DFT results

Calculations on a near-interface N dangling-bond defect (N bonded to two Si) with additional H in Si₂N₂O/Si(001) (a-Si₂N₂O side of interface 2, d = 4.7 Å) with HISS (remark: one site in one model; a lower structure may be missing; not checked against measurements) yield a defect passivation energy with chemical potentials set by H₂ molecules (Fermi energy at Si midgap, negative if exothermic) of -2.15 eV. Calculations on an N dangling bond (backed by two Si) with added H near the interface of SiO2 on Si3N4 (a-Si₃N₄ side of interface 2, d = 2.9 Å) with HISS (remark: one site in one model; a lower structure may be missing; not checked against measurements) yield a passivation reaction energy referenced to H₂ molecules, with the Fermi level at mid-gap of amorphous Si₃N₄ (negative = exothermic) of -1.93 eV. With hybrid DFT (HSE06), we obtain for an O vacancy with added 2 H near the interface of HfO2/SiO2 on Si0.75Ge0.25(001) strained to Si (on the amorphous SiO₂ side, 0.1 Å from interface 1 between SiO₂ and the top (001) face of Si₀.₇₅Ge₀.₂₅) (remark: one site in one model; not checked against measurements) an E_pass (vs. H₂ molecules, E_F at Si₀.₇₅Ge₀.₂₅ midgap, exothermic if negative) of -0.11 eV. Calculations on Ga-site Sn with added H close to the a-Al₂O₃/a-InGa₃Zn₂O₈ interface (a-InGa₃Zn₂O₈ side of interface 1, d = 2.2 Å) with hybrid DFT (HSE06) (remark: one site in one model; not checked against measurements) yield a passivation reaction energy referenced to H₂ molecules, with the Fermi level at mid-gap of amorphous InGa₃Zn₂O₈ (negative = exothermic) of -1.64 eV. Calculations on H-decorated O vacancy near the interface of amorphous SiO₂ on amorphous InGaZnO₄ (a-InGaZnO₄ side of interface 1, d = 3.3 Å) with hybrid DFT (HSE06) (remark: one site in one model; includes a wider rearrangement of the stack; a lower structure may be missing; the passivant doesn't stay bonded at the defect; its depth differs with its charge; not checked against measurements) yield a passivation reaction energy referenced to H₂ molecules, with the Fermi level at mid-gap of amorphous InGaZnO₄ (negative = exothermic) of -1.54 eV. Calculations on V_O + H near the interface of a-Al₂O₃ on bixbyite In₂O₃(001) (0.0 Å from interface 1, on the bixbyite In₂O₃ side) with DFT (r2SCAN) (remark: one site in one model; the passivant doesn't stay bonded at the defect; a nearby site is lower; a lower state of another sort isn't counted; not checked against measurements) yield a passivation reaction energy with respect to H₂ molecules, with the Fermi level at midgap of bixbyite In₂O₃ (negative = exothermic) of -0.91 eV. With hybrid DFT (HSE06), we obtain for missing O atom with 2 H atoms added, near the boundary of amorphous HfO₂ on amorphous InGaZnO₄ (a-HfO₂ side of interface 1, d = 0.0 Å) (remark: one site in one model; includes a wider rearrangement of the stack; a lower structure may be missing; the passivant doesn't stay bonded at the defect; its depth differs with its charge; not checked against measurements) a passivation reaction energy referenced to H₂ molecules, with the Fermi level at mid-gap of amorphous InGaZnO₄ (negative = exothermic) of -3.78 eV. Calculations on an N dangling bond (backed by three Ga) with added H near the interface of SiO2 on GaN(1-100) (0.9 Å into the GaN from interface 2) with HISS (remark: one site in one model; a lower structure may be missing; not checked against measurements) yield an E_pass (vs. H₂ molecules, E_F at GaN midgap, exothermic if negative) of -2.67 eV. Calculations on missing O atom with 2 H atoms added, near the boundary of amorphous HfO₂ on amorphous In₂O₃ (a-In₂O₃ side of interface 1, d = 1.3 Å) with DFT (r2SCAN) (remark: one site in one model; a nearby site is lower; a lower state of another sort isn't counted; a lower structure may be missing; the passivant doesn't stay bonded at the defect; not checked against measurements) yield a passivation reaction energy referenced to H₂ molecules, with the Fermi level at mid-gap of amorphous In₂O₃ (negative = exothermic) of -2.35 eV. With HISS, we obtain for a V_Ga–H complex near the a-Al₂O₃/a-InGaZnO₄ interface (a-InGaZnO₄ side of interface 1, d = 2.2 Å) (remark: one site in one model; includes a wider rearrangement of the stack; the passivant doesn't stay bonded at the defect; its depth differs with its charge; not checked against measurements) a passivation reaction energy referenced to H₂ molecules, with the Fermi level at mid-gap of amorphous InGaZnO₄ (negative = exothermic) of -2.47 eV. Calculations on In-site Ge with added H close to the a-Al₂O₃/a-In₃GaZn₂O₈ interface (a-In₃GaZn₂O₈ side of interface 1, d = 2.3 Å) with hybrid DFT (HSE06) (remark: one site in one model; not checked against measurements) yield a passivation reaction energy referenced to H₂ molecules, with the Fermi level at mid-gap of amorphous In₃GaZn₂O₈ (negative = exothermic) of -2.35 eV. With hybrid DFT (HSE06), we obtain for Zn-site Al with added H close to the a-HfO₂/a-InGaZn₄O₇ interface (a-InGaZn₄O₇ side of interface 1, d = 6.8 Å) (remark: one site in one model; not checked against measurements) a passivation reaction energy referenced to H₂ molecules, with the Fermi level at mid-gap of amorphous InGaZn₄O₇ (negative = exothermic) of -1.21 eV. Calculations on a near-interfacial C DB (three back bonds to Si) with added H in model 3 of a stack of SiO₂ on {0001}-oriented 4H-SiC (0.9 Å from the SiO₂/4H-SiC(000-1) C-face interface (interface 2), on the 4H-SiC side) with HISS (remark: one site in one model; a lower structure may be missing; the same calculation in HSE06 missed its lab check) yield a ΔE_pass (molecular H₂ reference, E_F at 4H-SiC midgap, negative if exothermic) of -2.13 eV. Calculations on In-site Sn with added H close to the a-HfO₂/a-In₃GaZn₂O₈ interface (a-In₃GaZn₂O₈ side of interface 1, d = 6.6 Å) with DFT (r2SCAN) (remark: one site in one model; not checked against measurements) yield a passivation reaction energy referenced to H₂ molecules, with the Fermi level at mid-gap of amorphous In₃GaZn₂O₈ (negative = exothermic) of -1.37 eV. Calculations on a Si dangling bond (backed by two N and one O) with added H near the interface of Si4O5N2 on Si(001) (a-Si₄O₅N₂ side of interface 1, d = 4.1 Å) with DFT (r2SCAN) (remark: one site in one model; a lower structure may be missing; not checked against measurements) yield a defect passivation energy with chemical potentials set by H₂ molecules (Fermi energy at Si midgap, negative if exothermic) of -0.63 eV. With DFT (r2SCAN), we obtain for H-decorated O vacancy near the interface of amorphous HfO₂ on amorphous InGa₃Zn₂O₈ (a-InGa₃Zn₂O₈ side of interface 1, d = 0.7 Å) (remark: one site in one model; a nearby site is lower; a lower state of another sort isn't counted; a lower structure may be missing; the passivant doesn't stay bonded at the defect; its depth differs with its charge; not checked against measurements) a passivation reaction energy referenced to H₂ molecules, with the Fermi level at mid-gap of amorphous InGa₃Zn₂O₈ (negative = exothermic) of -1.84 eV.